First-principles data

1. Be + Br system (two neutral atoms in free space), lowest electronic state identified: scalar-relativistic r²SCAN HOMO energy at 0.1 Å -3.00 eV, HOMO energy at 0.125 Å -2.84 eV, HOMO energy at 0.15 Å -2.78 eV, HOMO energy at 0.2 Å -2.80 eV, HOMO energy at 0.25 Å -2.88 eV, HOMO energy at 0.3 Å -2.93 eV
2. an isolated pair of neutral N and In atoms, lowest electronic state found: scalar-relativistic r²SCAN HOMO energy at 0.45 Å -7.04 eV, HOMO energy at 0.5 Å -6.80 eV, HOMO energy at 0.6 Å -6.70 eV, HOMO energy at 0.7 Å -6.72 eV, HOMO energy at 0.8 Å -6.81 eV, HOMO energy at 0.9 Å -6.96 eV
3. C + Rh system (two neutral atoms in free space), lowest electronic state identified: scalar-relativistic r²SCAN HOMO energy at 0.15 Å -5.10 eV, HOMO energy at 0.2 Å -3.45 eV, HOMO energy at 0.25 Å -3.02 eV, HOMO energy at 0.3 Å -2.99 eV, HOMO energy at 0.35 Å -3.17 eV, HOMO energy at 0.4 Å -3.34 eV
4. O + Cd system (two neutral atoms in free space), lowest electronic state identified: scalar-relativistic r²SCAN HOMO energy at 1.8 Å -5.79 eV, HOMO energy at 2 Å -5.72 eV